Calculated properties

compound & case & method & nearest-neighbor W-Cu distance (shortest) [angstrom] & q$_{Bader}$(W solute) [e] & grain boundary expansion relative to the clean boundary, measured along the boundary normal [angstrom] \\
\hline
W-doped Σ5 (310)[001] symmetric tilt grain boundary in fcc Cu & substituting for Cu, 2.47 solute atoms per nm² & DFT-r2SCAN & 2.62 & 0.67 & 0.04 \\